r2SCAN+rVV10//rev-vdW-DF2 run on loss of CH3* from Al(CH3)* to leave Al* on the Rh(111) facet (remark: this method puts whole depositions too far uphill; the slab's lower magnetic state isn't used) finished: energy change of the surface reaction, each species adsorbed on its own = 0.52 eV
RPBE//rev-vdW-DF2 run on formation of surface-bound cyclopentadienyl and SiH from adsorbed cyclo[CH(SiH)CHCHCHCH] on the Si termination of tetragonal MoSi2(112) (remark: not checked against measurements; the surface itself rearranges) finished: energy change of the surface reaction, each species adsorbed on its own = 0.01 eV
r2SCAN+rVV10//rev-vdW-DF2 run on the reaction SiCl2CH3* → CH3* + SiCl2* on Ru/Si-terminated CsCl-type RuSi(110) (remark: not checked against measurements) finished: energy change of the surface reaction, each species adsorbed on its own = 0.93 eV
PBE0-D3(BJ) on r2SCAN+rVV10 geometries run on amorphous SiOC (9 at.% C, no H, modeled as Si42C10O64), reaction Si-C + NH3 → Si-NH2 + H-C of one molecule with one Si-C bond, one representative site: d(Si–C) = 1.89 Å, attacked Si neighbors 2 O + 2 C, leaving C neighbors 4 Si, ∠Si–C–Si = 84°, 103°, 112° from this bond (remark: the same calculation in r2SCAN+rVV10 missed its lab check on reaction energies; the glass is a bond-switching model; other bonds change too) finished: reaction energy relative to the gas-phase molecule and the pristine glass (negative = exothermic) = 0.83 eV
optB88-vdW//r2SCAN+rVV10 run on bare Ru(0001) surface, reaction [C2H3O2]* + Ru(dmbd)(CO)3 → [C2H3O2]Ru(dmbd)(CO)2* + CO (Ru(dmbd)(CO)3 = tricarbonyl(2,3-dimethylbutadiene)ruthenium) at a full inhibitor layer of acetic acid (bound by AcOH → C2H3O2* + ½ H2; 7.6 per nm²), less one molecule per cell,, lateral cell area: 1.57 nm² (remark: not checked against measurements) finished: ΔE_rxn (separated reactants → separated products) = 1.31 eV
RPBE//rev-vdW-DF2 run on the reaction Si2H6* → 2 SiH3* on Co/Si-terminated CoSi(100) (remark: not checked against measurements) finished: energy change of the surface reaction, each species adsorbed on its own = -0.09 eV
r2SCAN+rVV10 run on SiOCH model surface of methylated a-SiO2 (2.8 Si-CH3/nm², 1.4 OH/nm²), reaction O-H* + Ru(cymene)(chd) → O-Ru(chd)(cymene·H)* (Ru(cymene)(chd) = (1,3-cyclohexadiene)(p-cymene)ruthenium) at a full inhibitor layer of bis(dimethylamino)dimethylsilane (bound by SiMe2(NMe2)2 + H* → SiC4H12N* + C2H7N; 0.7 per nm²), lateral cell area: 1.45 nm² (remark: not checked against measurements; one patch of a glass that a learned potential made; the slab may have a lower form) finished: energy change of reaction from isolated reactants to adsorbed products = 0.23 eV
rev-vdW-DF2 run on reaction Ir(MeCp)* → Ir(cyclo[C(CH2)CHCHCHCH])* + H* on Ir(211) (remark: this method puts whole depositions too far uphill) finished: energy change of the surface reaction, each species adsorbed on its own = -0.97 eV
r2SCAN+rVV10 run on bare Cu(111) surface, reaction [C4H9O3P]H* + HfCp(NMe2)3 → [C4H9O3P]Hf(C5H5)(NMe2)2* + HNMe2 (HfCp(NMe2)3 = (cyclopentadienyl)tris(dimethylamido)hafnium) at a full inhibitor layer of butylphosphonic acid (bound by BuPO3H2 → PC4H10O3* + ½ H2; 5.4 per nm²), less one molecule per cell,, lateral cell area: 1.48 nm² (remark: not checked against measurements; the reference layer relaxed to a lower form) finished: energy change of reaction from isolated reactants to adsorbed products = 0.79 eV
optB88-vdW//rev-vdW-DF2 run on loss of one H atom from adsorbed Nb(CH3)2 to the surface, forming Nb(CH2)(CH3)* and H*, on Si-terminated NbSi2(10-12) (remark: this method puts whole depositions too far uphill; a bond is so stretched that an adsorbate may be little more than its pieces) finished: energy change of the surface reaction, each species adsorbed on its own = -0.24 eV
rev-vdW-DF2 run on reaction Ti(NH3)Cp2* → Ti(NH3)(Cp)* + (Cp)* on N/Ti-terminated TiN(100) (remark: this method puts whole depositions too far uphill) finished: energy change of the surface reaction, each species adsorbed on its own = -0.02 eV
r2SCAN+rVV10//rev-vdW-DF2 run on PH3(ads) → PH2(ads) + H(ads) on Ni-terminated δ-Ni2Si(100) (axes b < a < c) (remark: not checked against measurements) finished: energy change of the surface reaction, each species adsorbed on its own = -0.49 eV
rev-vdW-DF2 run on the reaction Mo(C6H6)(CO)3* → Mo(C6H6)(CO)2* + CO* on Mo(110) (remark: this method puts whole depositions too far uphill) finished: energy change of the surface reaction, each species adsorbed on its own = -0.23 eV
r2SCAN+rVV10//rev-vdW-DF2 run on reaction cyclo[CH2CH2CH2CH2CH2CH]* → cyclo[CH2CH2CH2CH2CHCH]* + H* on Si-terminated C49-TiSi2(021) (axes a < c < b) (remark: not checked against measurements) finished: energy change of the surface reaction, each species adsorbed on its own = 0.16 eV
HSE06-D3(BJ)//r2SCAN+rVV10 run on amorphous HfO2 with 6.7 OH per nm², reaction O-H* + Hf(MeCp)2Me(OMe) → O-Hf(MeCp)2Me* + MeOH (Hf(MeCp)2Me(OMe) = methoxo(methyl)bis(methylcyclopentadienyl)hafnium) at a full inhibitor layer of acetic acid (bound by AcOH + OH* → C2H3O2* + H2O; 6.7 per nm²), less one molecule per cell,, 1.19 nm² cell (remark: not checked against measurements; a surface atom is drawn up, over an unknown barrier; one patch of a glass that a learned potential made) finished: energy change of reaction from isolated reactants to adsorbed products = 0.28 eV
optB88-vdW//rev-vdW-DF2 run on the reaction Al(C2H5)3* + ScCp2Cl* → Al(C2H5)3Cl* + ScCp2* on Al/Sc-terminated Al3Sc(111) (remark: this method puts whole depositions too far uphill) finished: energy change of the surface reaction, each species adsorbed on its own = 0.51 eV